DFT results

[DFT-r2SCAN] Th2C [#227] (remark: the magnetic order is undecided): net magnetization = 0.19 μB per atom
[G0W0@r2SCAN] Sc2Co [#140]: G0W0 electron lifetime at 2 eV = 3.24 fs, inelastic mean free path (IMFP) of 2 eV electrons from G₀W₀ = 0.6 nm, inelastic mean free path (IMFP) of 5 eV electrons from G₀W₀ = 0.2 nm, G0W0 quasiparticle lifetime of holes 2 eV below the Fermi level = 4.0 fs, G0W0 hole inelastic mean free path at 2 eV = 0.4 nm
[Boltzmann equation in r2SCAN+U] MnPd3O6 [#10], temperature: 300: mean relative phonon linewidth at 300 K (BTE, r2SCAN+U) = 0.84 %, relative contribution of phonon coherences to the lattice thermal conductivity at 300 K (BTE, r2SCAN+U) = 0.90 %
[r2SCAN+rVV10] Ag2CdSiTeS3 [#8]: E_f = -0.44 eV per atom
[DFT-r2SCAN] Hf2CoCuGe2 [P3m1]: compression modulus = 155 GPa
[r2SCAN+U with independent particles and r2SCAN+U's gap, at long wavelengths] Ba2Cr2Ti4O13 [#12]: static birefringence Δn (IPA) = 0.140, zero-frequency IPA refractive index n(0) = 2.25
[DFT-r2SCAN] SrPt6As2 [Pa-3]: V/N = 18.4 Å^3/atom
[r2SCAN+rVV10] Rb3ZrS3 [#12]: net magnetization = 0.00 μB per atom
[DFT-r2SCAN] (100) LaMg4Ag2 surface [#139] (remark: perhaps lowered by a distortion): surface formation energy = 0.78 J m-2
[DD-r2SCANH with spin-orbit coupling] Mg2TeSe [#160]: DD-r2SCANH minimum direct gap minus fundamental gap = 0.00 eV
[DFT-r2SCAN] CaCu2Al3 [#191]: plasma energy ħω_p (r2SCAN) = 5.55 eV, line resistivity at 8 nm linewidth and 300 K (square cross-section, r2SCAN) = 18.9 μΩ cm, r2SCAN electron-phonon resistivity at 77 K in the Ziman approximation = 1.17 μΩ cm, τ_Drude(300 K) = 18.0 fs, temperature coefficient of the phonon-limited resistivity at 300 K in r2SCAN = 0.381 % per K, ratio of the largest to the smallest principal resistivity calculated with r2SCAN = 1.36
[Boltzmann equation in r2SCAN] GeSiO4 [P3121], temperature: 300: isotropic average of the lattice thermal conductivity tensor at 300 K (Boltzmann transport, r2SCAN meta-GGA) = 6.32 W/m·K, minimum over directions of the lattice thermal conductivity κl at 300 K from r2SCAN Boltzmann transport = 4.77 W/m·K, max-to-min anisotropy ratio of the phonon thermal conductivity at 300 K from r²SCAN BTE calculations = 1.97, mean fractional phonon linewidth ⟨Γ/ω⟩ at T = 300 K from r²SCAN = 1.6 %, wave-like tunneling fraction of the lattice thermal conductivity at 300 K from the Boltzmann transport equation with r2SCAN = 5.82 %
[DFT-r2SCAN] Ce2O2(CN2) [P-3m1]: largest local moment = 0.91 μB, Js = 0.00 T, lowest energy among non-FM spin configurations, referenced to FM = -3 meV per magnetic atom
[DFT-r2SCAN] Fe5Ir [#65]: compression modulus = 202 GPa
[DD-RSH-CAM] MgO [#225]: calculated band gap = 8.57 eV [expt.: band gap 7.8 eV (rock-salt, approximate)]
[DFT-r2SCAN] (31-2) Sc4SeS4 surface [#12]: work function Φ = 3.38 eV
[r2SCAN+rVV10] Hf2NbIn [#63]: E_f = -0.18 eV per atom
[DFT-r2SCAN] V2SiO5 [#141]: shear elastic modulus = 72 GPa, E-modulus = 194 GPa
[perturbation theory (r2SCAN)] Y2SeS2 [#71]: high-frequency dielectric constant ε∞ used in the AMSET calculation = 5.7
[r2SCAN+rVV10] (201) GaSbTe surface [#62] (remark: may be polar): surface formation energy = 0.53 J m-2
[DFT-PBEsol] (10-10) SrPd6Sn4 surface [#187] (remark: perhaps lowered by a distortion): surface formation energy = 1.09 J m-2
[DFT-r2SCAN] TiRuO4 [#65]: largest local moment = 1.05 μB, Js = 0.00 T, absolute spin polarisation at the Fermi level = 0.00 %, lowest energy among non-FM spin configurations, referenced to FM = -84 meV per magnetic atom
[r2SCAN+U] ZnAlCrO4 [#91]: net magnetization = 0.00 μB per atom
[DFT-r2SCAN] VPtB [#63]: calculated band gap = 0.00 eV